Simulation summary

PBEsol at r2SCAN's lattice predicts that O substituting for As in zinc-blende GaAs (defect charge +1, point group C3v) has a mean distance from O to 3 Ga neighbours (for the defect's O, 64-site cell, one k-point) of 2.018 Å.